Crystal  Symmetry  Case  Theory  Remark  Result
LaPdZn2Si  Imm2  (100) surface, 8.5 Å film  r2SCAN  -  surface energy 1.16 J/m^2
TiPtSi2  Pmn21  (010) surface, 11.1 Å film  HSE06  doubtful: it includes the strain energy of another functional's geometry  surface energy 1.68 J/m^2
monoclinic NiV₂S₄  C2/m, monoclinic  -  TASK  -  density of states within about 0.2 eV of the Fermi energy 0.640 states/eV per atom
monoclinic Al₆N₄PSb  Cm, monoclinic  point defect Vac_N× (site 3 of 4), supercell size: 24 atoms  r2SCAN  -  density of states within about 0.4 eV of the Fermi energy 0.122 states/eV per atom